First-principles data

According to PET-MAD-S 1.6 (machine-learned potential), PtAu [Pm-3m] has a ΔE relative to the CuPt-type structure of 95.11 meV atom⁻¹.
According to PET-OMAD-S (machine-learned potential), hexagonal AlTa [P-6m2, hexagonal] has a ΔE relative to the CuPt-type structure of -91.40 meV atom⁻¹.
According to PET-OMat-S (machine-learned potential), L10 FeNi (Cmmm symmetry prior to relaxation) has a ΔE relative to the CuPt-type structure of -56.47 meV atom⁻¹.
According to rSCAN, hexagonal CuNi [P-6m2, hexagonal] (remark: doubtful: it includes the strain energy of another functional's geometry) has a ΔE relative to the CuPt-type structure of 13.72 meV atom⁻¹.
At the MACE-MPA-0 (machine-learned potential) level, cubic CuW [Pm-3m, cubic] shows a ΔE relative to the CuPt-type structure of 147.5 meV atom⁻¹.
At the LDA level, tetragonal InTi [P4/mmm, tetragonal] (remark: doubtful: it includes the strain energy of another functional's geometry) shows a ΔE relative to the CuPt-type structure of -184.3 meV atom⁻¹.
At the PET-OMat-S (machine-learned potential) level, TaCu [P4/nmm] shows a ΔE relative to the CuPt-type structure of -131.5 meV atom⁻¹.
At the rSCAN level, cubic PtCu [Pm-3m, cubic] (remark: doubtful: it includes the strain energy of another functional's geometry) shows a ΔE relative to the CuPt-type structure of 52.49 meV atom⁻¹.
According to LAK, cubic AgAu [Pm-3m, cubic] (remark: doubtful: it includes the strain energy of another functional's geometry) has a ΔE relative to the CuPt-type structure of 1.22 meV atom⁻¹.
At the MACE-MPA-0 (machine-learned potential) level, MgAl [Pm-3m] shows a ΔE relative to the CuPt-type structure of 29.81 meV atom⁻¹.
At the EAM (force field) level, hexagonal titanium aluminide (TiAl) [P-6m2, hexagonal] shows a ΔE relative to the CuPt-type structure of 7.99 meV atom⁻¹.
At the MACE-MPA-0 (machine-learned potential) level, cubic PtCo [Pm-3m, cubic] shows a ΔE relative to the CuPt-type structure of 115.6 meV atom⁻¹.